Calculated properties

1. Ge2Si7C3 in Cm, neutral Ge-on-C antisite (site 1 of 3), 36-atom cell, from the pure elements: MS2 (remark: doubtful: it includes the strain energy of another functional's geometry) energy of formation -1.08 eV
2. AlAs₃In₂ in No. 8: SevenNet-l3i5 (machine-learned potential) mean atomic volume 27.6 A^3/atom
3. N₃NbTa₂ in No. 38: PBEsol elastic Debye temperature θD 655.9 K
4. wurtzite CdTe in P63mc: PW91 (remark: doubtful: it includes the strain energy of another functional's geometry) formation enthalpy -0.46 eV atom⁻¹; vs experimental value: CdTe (F-43m): formation enthalpy -92.5 kJ/mol (single crystal, 298 K)
5. AlLiSi₂Y in No. 44, neutral vacant Li site, supercell of 35 atoms: PBE average outward relaxation of the first-neighbor shell around the defect -0.006 angstrom, maximum host-atom displacement 0.084 angstrom
6. Pb₈SSe₆Te in No. 10: GFN1-xTB (tight binding) bulk modulus 98 GPa
7. CoFe₇ in No. 229, neutral vacant Fe site (next to 8 Fe), supercell of 32 atoms: PBEsol DOS within ~0.4 eV of EF 0.884 states/eV per atom, spin polarization near EF 12.32 %, cell spin magnetic moment 68.91 Bohr magnetons, highest spin moment of any atom 2.467 Bohr magnetons
8. HfZr2N3 in I4/mmm: r2SCAN DOS within ~0.4 eV of EF 0.283 states/eV per atom
9. KNaTaNbO6 in R3m: PBE formation enthalpy -2.66 eV atom⁻¹
10. Ba₂Nb₃O₉Sr in No. 164: PBEsol mean atomic volume 13.4 A^3/atom
11. Fe6Co5Ni in Cmmm: PET-OMat-S (machine-learned potential) bulk modulus 172 GPa
12. I₂MgO₂Sn in No. 25: PBE+D3(BJ) DOS within ~0.2 eV of EF 0.187 states/eV per atom